Calculated properties

Ca4As2ClBr in P2/m / HSE06 / theoretical band-gap energy: 2.19 eV
trigonal gold silver chloride (AuAgCl₆) in P312 / SevenNet-0 (machine-learned potential) / volume: 25.5 Å³/atom